Computed values

ZrSi2 in Cmcm, Ta migration by the vacancy mechanism, on Zr's site, paired with a vacancy of Zr, axes c < a < b, rich limits set by the pure elements or spontaneous vacancies, ignoring other compounds; PBEsol on r²SCAN geometries (remark: the same calculation in r2SCAN missed its lab check; diffusion in real samples may be far faster); activation energy for diffusion including vacancy formation in the zirconium-rich limit 8.84 eV; activation energy for diffusion including vacancy formation in the silicon-rich limit 6.56 eV
RhSi in P213, free-standing 0.44 nm diameter [110] nanowire, 8 atoms per repeat, as Rh4Si4, 300 K, current along the wire; PBEsol on rescaled r²SCAN geometries (remark: not checked against measurements; partly reconstructed from the ideal cut; run without spin, though it may be magnetic); fraction of bulk conductivity at the same constant scattering time 10.4
H-covered Ru(0001) (θ = 1 ML, fcc sites), N atom (bonded to 2 C and Si; N-C 1.46 to 1.47 Å, N-Si 1.72 Å) of intact adsorbed SiH2(NEt2)2, coverage 0.63 × 10¹⁴ cm⁻²; RPBE ΔSCF on r²SCAN+rVV10 geometries (remark: its lab check passed, but had no case like this; at best metastable, as a reacted form is lower); N 1s BE (vs. EF, one-point calibration to experiment) 398.05 eV
aluminum nitride (AlN), manganese on the aluminum site (MnAl), total magnetic moment 4 μB for q = 0 and 5 μB for q = -1; DD-r²SCAN (remark: such values missed their lab check); vertical transition energy for radiative electron capture, initial charge state 0 3.12 eV; vertical optical transition energy for electron ionization at q = -1 4.86 eV; Eem for hole capture at q = -1 (vertical, if radiative) 1.79 eV; optical ionization energy (vertical) for hole detrapping from charge 0 3.53 eV
first transition state (TS1) for OH⁻ attack on In(OH)2(H2O)-AsH2 (a cluster representing InAs) leading to In–As bond rupture in water, 6 further explicit waters, etchant at 1 mol/L, hydrolysis; at this point: In-As breaks; B3LYP-D4/C-PCM; indium–arsenic separation along the bond to the leaving group 3.604 Å; imaginary-mode frequency νi (magnitude) 70 cm⁻¹
α-Al2O3 in R-3c, Rh on Al's site, charge +1, spin 1/2, about C1 symmetry, nucleus: O with 3 Al at 1.89 to 2.05 Å and 1 Rh at 1.97 Å, 1.97 Å from the atom with the most spin; HSE06 hybrid DFT; ¹⁷O isotropic hyperfine coupling constant -2.56 MHz; uniaxial hyperfine constant b of the oxygen-17 nucleus (A∥ = a + 2b) -6.13 MHz; ¹⁷O NQCC -4.28 MHz; EFG asymmetry parameter η 0.81; ∫(ρ↑ − ρ↓) dV over the atom's Voronoi cell 0.027 electrons; net p-electron spin within the atom's projector augmented-wave sphere 0.019 electrons
bare Cu(111) surface, reaction NH2* → NH* + H* (ligand's decomposition on a metal; following NH3 → NH2* + H), 0.88 nm² supercell; r²SCAN+rVV10; q_Bader of the reacting N atom at the TS -1.12 e; q_Bader of the reacting H atom at the TS -0.02 e
OH-covered a-SiO2 with 4.1 OH sites per nm², reaction O-H* + Ta(NMe2)5 → O-Ta(NMe2)4* + HNMe2 (first ligand exchange), cell area 1.45 nm²; r²SCAN+rVV10 (remark: one patch of a glass that a learned potential made; charges from the smooth valence density); QTAIM charge on the reacting O atom at the transition state -1.52 e; QTAIM charge on the reacting H atom at the transition state 0.61 e; QTAIM charge on the reacting Ta atom at the transition state 2.57 e; QTAIM charge on the reacting N atom at the transition state -1.27 e